DFT results

Calculations on Mg$_{3}$BN$_{3}$ (No. 123) ((001) plane strained biaxially by +2%, remaining dimensions unchanged) with PET-OMat-S (machine-learned potential) yield a strain energy per atom of 7.049 meV per atom and an average in-plane stress (tensile positive) of 4.916 GPa.
With DFT-PBEsol, we obtain for Zn$_{3}$Hg$_{2}$S$_{2}$Te$_{3}$ (No. 160) (under biaxial strain of +1% in the (10$\bar{1}$0) plane) a strain energy per atom of 1.276 meV per atom and an average in-plane stress (tensile positive) of 0.796 GPa.
Calculations on Pd$_{2}$V (No. 71) (-1.6% axial strain in the [001] direction) with MEAM (force field) yield a strain energy per atom of 2.400 meV per atom and a uniaxial stress (+ tensile, − compressive) of -3.465 GPa.
With Tersoff (force field), we obtain for zinc-blende BeO (under biaxial strain of -3% in the (001) plane) a strain energy per atom of 18.99 meV per atom.
Calculations on In5NP4 (R3m) (-3% uniaxial strain along [0001]) with DFT (r2SCAN) yield a strain energy per atom of 8.227 meV per atom and a uniaxial stress (+ tensile, − compressive) of -3.659 GPa.
Calculations on ZnBeS$_{2}$ (No. 160) (under biaxial strain of +1.6% in the (0001) plane) with r²SCAN-L yield a strain energy per atom of 4.270 meV per atom and an average in-plane stress (tensile positive) of 2.698 GPa.
With DFT (r2SCAN), we obtain for TiBaP$_{2}$S$_{8}$ (No. 147) (under biaxial strain of +1.5% in the (0001) plane) a strain energy per atom of 2.662 meV per atom and an average in-plane stress (tensile positive) of 1.258 GPa.
Calculations on Ca$_{2}$SF$_{2}$ (No. 164) (under +3% shear between [0001] and [1$\bar{1}$00]) with DFT-PBEsol yield a strain energy per atom of 2.352 meV per atom and a tangential stress of 1.479 GPa.